## V2N in P-31m, K on V's site
PBEsol on r2SCAN geometries results
remark: not checked against measurements
solution energy (against bulk K and bulk V): 7.15 eV

## added lanthanum atom in amorphous SiO2 of normal density made by bond switching, charge 0 e, most stable site in each amorphous cell, cell-averaged
PBEsol on r2SCAN geometries results
remark: not checked against measurements; the glass is a bond-switching model
solution energy (against bulk La): 0.62 eV
solution energy (against a free La atom): -4.12 eV

## niobium(III) nitride in P-6m2, Ni substitutional on N
r2SCAN meta-GGA results
remark: not checked against measurements
solution energy (against bulk Ni and N2): 7.53 eV

## titanium monosilicide in Pnma, In substitutional on Ti, chemical potentials bounded by the elemental phases or spontaneous vacancy formation, competing compounds not considered
PBEsol on r2SCAN geometries results
remark: not checked against measurements
solution energy (Ti-rich, In from bulk In): 4.13 eV
solution energy (Si-rich, In from bulk In): 2.42 eV

## TaN in P-6m2, interstitial Br, most stable site, Br takes a site of N and pushes that atom out, Br next to 6 N and 6 Ta, host N displaced off the lattice sites, Br taken from Br2 gas
RPBE on rescaled r2SCAN geometries results
remark: not checked against measurements; the small cell strains the interstitial, raising its energy
solution energy (without zero-point energy): 11.56 eV
solution energy (with zero-point energy from r2SCAN): 11.61 eV

## GeSe2 (amorphous), one triplet O2 molecule, guest in the most stable position of one cell, its centre 3.32 Å from the nearest atom of the empty glass, nearest guest–host pair O–Ge at 3.33 Å
r2SCAN on r2SCAN+rVV10 geometries results
remark: not checked against measurements; a learned potential made the glass; the search can miss sites where the gas takes an electron or reacts
solution energy (from the free gas, negative if bound): -0.03 eV

## Ta5N6 in P6_3/mcm, interstitial Ge
r2SCAN meta-GGA results
remark: not checked against measurements; the ideal crystal is unstable in this method
solution energy (against bulk Ge): 4.90 eV

## ZrB2 in P6/mmm, Pd on B's site, rich limits set by the pure elements or spontaneous vacancies, ignoring other compounds
r2SCAN meta-GGA results
remark: not checked against measurements; may not be converged with the cell's size
solution energy (Zr-rich, Pd from bulk Pd): 2.30 eV
solution energy (B-rich, Pd from bulk Pd): 3.90 eV

## amorphous TiSi2O6, one CO2 molecule, at one cell's lowest site, centred 2.92 Å from the nearest atom of the undisturbed glass, closest contact O to O 2.80 Å
r2SCAN on r2SCAN+rVV10 geometries results
remark: not checked against measurements; a learned potential made the glass; for the intact gas, which may also react with the glass
solution energy (from the free gas, negative if bound): -0.13 eV

## columbium carbide in Fm-3m, interstitial Cl, lowest-energy site, Cl referenced to gas-phase Cl2
RPBE on rescaled r2SCAN geometries results
remark: not checked against measurements; the defect's cell may have distorted, which slightly raises its energy; the small cell strains the interstitial, raising its energy
solution energy (without zero-point energy): 6.98 eV
solution energy (with zero-point energy from r2SCAN): 7.02 eV

## rhodium monosilicide in Pnma, Ag substitutional on Rh
RPBE on r2SCAN geometries results
remark: not checked against measurements
solution energy (against bulk Ag and bulk Rh): 2.23 eV

## Nb4N3 in I4/mmm, interstitial Mg
optB86b-vdW on r2SCAN geometries results
remark: not checked against measurements
solution energy (against bulk Mg): 6.59 eV